Calculated properties

formula	space group	system	functional	remark	result
gaseous FeCp(SiH3)(CO)⁺	-	doublet, rearranged, cation of: carbonyl(cyclopentadienyl)(silyl)iron	ωB97X-D3(BJ)	a ground state's spin is unsure	Hirshfeld charge of the iron atom 0.10 e; Hirshfeld atomic spin population of iron 1.04
wurtzite AlN with Ca on 16.7% of the cation sites and Ti on 16.7% of the cation sites	-	(0001) film at +1% biaxial strain, one quasi-random Al32Ca8Ti8N48 cell	r2SCAN+rVV10	this method missed its lab check	high-frequency dielectric constant perpendicular to the c axis 5.19; high-frequency dielectric constant parallel to the c axis 5.38
low-density a-InGaZnO$_{4}$ model with ρ = 5.53 g·cm⁻³	-	O atom (bonded to 2 In and 1 Ga; 3.86 Å from the defect) at an O vacancy holding one H (charge -1; as H on metal; the missing O was bonded to 2 In and 1 Ga; nearest metals In at 1.9 Å, Ga at 1.9 Å, In at 2.1 Å, Zn at 3.9 Å and Zn at 3.9 Å)	HSE06 on r2SCAN geometries	such values missed their lab check; a learned potential made the glass; metals trap two of the electrons, and in HSE06 such forms are almost never as stable as charge +1	¹⁷O quadrupolar coupling constant C_Q 5.44 MHz
Sr$_{4}$In$_{2}$N	I4$_{1}$/amd, no. 141	cell and coordinates from the r²SCAN meta-GGA	LAK	-	product of bulk resistivity and electron mean free path for current along a, with constant mean free path 28.7 ×10⁻¹⁶ Ω m²; ρ₀λ product along c (constant mean free path approximation) 165 ×10⁻¹⁶ Ω m²; ρλ (constant λ, from direction-averaged σ) 39.6 ×10⁻¹⁶ Ω m²
β-Si$_{3}$N$_{4}$(0001) with 6.0 OH/nm² and 6.0 NH/nm²	-	tricarbonyl(2,3-dimethylbutadiene)ruthenium adsorbed, simulation cell cross-section 1.50 nm²	rev-vdW-DF2//r2SCAN+rVV10	not checked against measurements; the slab has a lower form	non-dissociative adsorption energy (negative if bound) -0.54 eV
amorphous In-Ga-Sn-Zn oxide (In:Ga:Sn:Zn = 2:1:1:2)	-	-	HSE06	a learned potential made the glass; not checked against measurements	fraction of the lowest unoccupied orbital localized on In 21 %; fraction of the lowest unoccupied orbital localized on Ga 5 %; fraction of the lowest unoccupied orbital localized on Sn 9 %; fraction of the lowest unoccupied orbital localized on Zn 13 %; fraction of the lowest unoccupied orbital localized on O 51 %
CH2NCH adsorbed on Mo/N-terminated β-Mo2N(001)	-	-	r2SCAN+rVV10//rev-vdW-DF2	the same calculation in rev-vdW-DF2 missed its lab check; the program warned about an electronic state	E$_{f}$ [CH$_{4}$(g)/NH$_{3}$(g)/H$_{2}$(g) reference] 1.53 eV
amorphous InGaZnO_x (In/Ga/Zn molar ratio 4/1/1)	-	O atom (bonded to 1 In, 2 Ga and 1 Zn; 2.67 Å from the defect) at an O vacancy holding two H (charge 0; as two H on metals; the missing O was bonded to 3 In and 1 Zn; nearest metals In at 2.1 Å, In at 2.1 Å, In at 2.1 Å, In at 3.3 Å and In at 3.8 Å)	r²SCAN	such values missed their lab check; a learned potential made the glass; includes a lasting rearrangement of the glass	¹⁷O quadrupolar coupling constant C_Q 2.96 MHz; η (EFG) 0.38
the aqueous equilibrium [Fe(H2O)6]³⁺ + C3H6NO3⁻ ⇌ [Fe(C3H6NO3)(H2O)4]²⁺ + 2 H2O	-	ligand, in any protonation state: L-serinate	PBE0-D3(BJ)/SMD//B3LYP-D4 with no outer waters	the same calculation in ωB97M-V/SMD missed its lab check; the method's mean absolute error on like measurements is 8.8 log units	common logarithm of the equilibrium binding constant at 25 °C 26.6
gaseous Mo(PF3)	-	name: (trifluorophosphine)molybdenum	B2GP-PLYP-D3(BJ)//ωB97X-D3(BJ)	not checked against measurements; a ground state's spin is unsure	ionization energy without geometry relaxation 6.84 eV; adiabatic ionization potential 6.16 eV; EA_vert 0.82 eV; adiabatic EA 0.89 eV; negative-ion vertical detachment energy 1.00 eV
gas-phase reaction HfCp2Me2 + NH3 → HfCpMe2(NH2) + CpH	-	-	ωB97M(2)//PBE0-D3(BJ)	not checked against measurements; the barrier from the reactants' complex may be much higher	one-step activation enthalpy at 298 K relative to the separated reactants 154.3 kJ mol⁻¹
cobalt metal (Co)	Fm-3m, no. 225	unsupported (111) film with a thickness of 1.2 nm, made, 6 ML thick	r2SCAN on rescaled PBEsol geometries	this method missed its lab check on elements' work functions	electron work function 5.10 eV